DFT results

Task: estimate the r2SCAN result for the Al-doped (11-22)[1-100] symmetric tilt grain boundary in hcp Ru (with 1.06 solute atoms per square nanometre) (remark: this method missed its lab check).
Answer: solute segregation energy from its most stable site in bulk Ru to the most favourable segregation site (negative for exothermic segregation) -0.31 eV